crystal	space group	case	functional	remark	electron affinity [eV]	experimental value
(100)-oriented LaSbTe surface	P4/nmm	8.8 Å thin film	LDA	-	4.50	-
alpha-LiGaO2	R-3m	(11-20) surface, 8.7 Å film	HSE06@PBE	-	2.99	-
MoAsBr	-	free-standing 2D crystal	LDA	doubtful	5.33	-
GaAlN2	P3m1	(11-20) surface, 4.7 Å film	PBEsol	-	3.90	-
CrSiTe₃ (chromium silicon tritelluride)	-	free-standing 2D crystal	rSCAN	doubtful: the k-points may have missed a band edge, or a crossing of bands	4.42	-
zinc-blende InSb	F-43m	(110) surface, 11.5 Å film	revPBE	-	3.57	electron affinity 4.59 eV (single crystal, (110) face, photoelectric threshold minus gap)
ZrO₂ (zirconium oxide)	P4₂/nmc	(100)-oriented surface, 10.8 Å thin film	PBE0@PBE	-	1.22	ZrO2 (phase not stated): electron affinity 2.07 eV
WSeTe	P-3m1	sheet, 2 layers	LDA	-	3.49	-